Computed values

AlGa2As2Sb (Imm2, No. 44), -0.75% uniaxial strain parallel to [100] by PET-OMAD-S (machine-learned potential) → total energy per atom referenced to zero strain 0.363 meV per atom, uniaxial stress (tension positive) -0.657 GPa
InGa3P4 (Cm), +3.6% biaxial strain in the (100) plane by GFN1-xTB (tight binding) → total energy per atom referenced to zero strain 25.54 meV per atom, mean biaxial stress (tension positive) 4.656 GPa